compound  space group  case  method  remark  result  lab value
ilmenite lithium metaniobate  -  -  sX-LDA  -  calculated widest gap in the density of states around E_F 5.434 eV; calculated highest occupied to lowest unoccupied eigenvalue gap 5.434 eV  LiNbO3 (R3c): band gap = 4.19 eV (ultraviolet reflectivity)
(11-20) trigonal Rh2Co3Ni surface  P3m1, trigonal  3.9 Å film  vdW-DF-cx  doubtful: it includes the strain energy of another functional's geometry  surface energy γ 3.12 J/m²  -
rhombohedral MoBiF6  R-3, rhombohedral  substitutional Pb on the Bi site, 1 in 4  HSE  -  calculated widest gap in the density of states around E_F 2.588 eV; calculated highest occupied to lowest unoccupied eigenvalue gap 0.000 eV; total spin magnetic moment of the cell 11 Bohr magnetons; max. atomic spin moment m_s 2.621 Bohr magnetons  -
wolframite-type nickel(II) molybdate  -  substitutional Sn on the Ni site, 1 in 4  r2SCAN+rVV10  not the ground state  total spin magnetic moment of the cell 4 Bohr magnetons; max. atomic spin moment m_s 1.593 Bohr magnetons  -
Ga4AlAs5  I-4m2  -  HSE  -  calculated widest gap in the density of states around E_F 1.591 eV; calculated highest occupied to lowest unoccupied eigenvalue gap 1.591 eV  Al0.2Ga0.8As (alloy, F-43m): band gap = 1.76 eV (film, low temperature, -400 mV bias, photocurrent onset)
tetragonal CaZnGa3  I-4m2, tetragonal  neutral antisite Ca on the Zn sublattice, 25-atom cell, from the pure elements  WC  doubtful: it includes the strain energy of another functional's geometry  formation energy 0.79 eV  -
monoclinic CdPbAsSb  Cc, monoclinic  -  r²SCAN  -  average bond length from Pb to its 4 closest atoms 2.826 Å  -
L12 MnPd3  Pm-3m, cubic  neutral antisite Pd on the Mn sublattice, 32-atom cell, Mn-rich  GGA-PBEsol  -  formation energy 1.08 eV  -
orthorhombic Ga5SbAs2Se3  Pmm2, orthorhombic  -  mTASK  -  m_e* 0.13 mₑ  -
hexagonal Mn10Ge3Si3  P-62m, hexagonal  neutral missing Mn atom (next to 3 Ge, 2 Mn and 3 Si), 32-atom cell, from the pure elements  GGA-PBEsol  -  formation energy 0.91 eV  -
YPdGa  Pnma  (001) surface, 15.0 Å film  GGA-PBEsol  -  work function φ 3.23 eV  -
(100) orthorhombic InAlPAs surface  Pmn2_1, orthorhombic  8.2 Å film  r²SCAN  -  calculated smallest direct gap 1.766 eV  -
rhombohedral LaPt4Zn2Al  R-3m, rhombohedral  neutral missing Pt atom (4-fold site), 32-atom cell, from the pure elements  rev-vdW-DF2  doubtful: it includes the strain energy of another functional's geometry  formation energy 1.11 eV  -
cubic Ti4As3  I-43d, cubic  neutral antisite As on the Ti sublattice, 28-atom cell  GGA-PBEsol  -  density of states within about 0.4 eV of the Fermi energy 0.709 states/eV per atom  -
tetragonal B5N2P2As  I-4m2, tetragonal  substitutional Si on the B site (next to 2 N), 1 in 25  r²SCAN  -  lattice parameter a 3.035 Å; cell parameter along the c axis 21.30 Å; mean distance between the dopant and its 2 nearest neighbours 1.864 Å; volumetric strain based on volume per atom 1.809 %  -
Au  Fm-3m  Rh substituting for Au, 1 in 27  PET-OMat-S (machine-learned potential)  -  substitution energy E_sub 0.23 eV  -